Ti2Ta2Ru3Cu (R3m), silver substitutional on copper (AgCu), 1-in-4 replacement / HSEsol / electronic DOS in a window of about ±0.4 eV centered on the Fermi energy 0.380 states/eV per atom
Fe4GaAl3 (Pmmm), cobalt substitutional on iron (CoFe) (next to 8 Al), 1-in-16 replacement / PET-OMat-S (machine-learned potential) / substitution energy E_sub -0.6 eV
Ba5Zn4Ga (P4/mmm) / r2SCAN+SOC / electronic DOS in a window of about ±0.2 eV centered on the Fermi energy 0.703 states/eV per atom
Cu2CrSe4, free-standing 2D crystal / PBEsol / ionisation energy 4.9 eV
Cs5HBr4 (I4/mmm) / mBEEF / CBM effective mass 0.58 m_0
SrPdAs (P63/mmc), (11-20) surface, 8.5 Å film / PBEsol / WF 3.8 eV
(110) Ti4Al5 surface (I4/mmm), 12.2-Å-thick slab / PBEsol / E_surf 2.0 J m-2
La4CuZn (P4/mmm), Cd substituting for Cu, 1 in 4 / vdW-DF-cx / electronic DOS in a window of about ±0.4 eV centered on the Fermi energy 1.302 states/eV per atom
Hg4ZnS5 (I-4m2) / SevenNet-0+D3(BJ) (machine-learned potential) / ΔEf -0.3 eV per atom
As2O3 (P21), sheet, 1 layer / r2SCAN+D3(BJ) / energy of cleavage 0.3 J m-2
KNa3O2 (Imma) / r2SCAN+D3(BJ) (remark: doubtful: it includes the strain energy of another functional's geometry) / alloy formation enthalpy from the P42/mnm parent compounds K2O and Na2O 26.61 meV atom⁻¹
CaSb (P-62m), Si substituting for Sb (site 2 of 2), 1 in 18 / rMS-RPBEl / computed gap between the highest occupied and lowest unoccupied levels 0.000 eV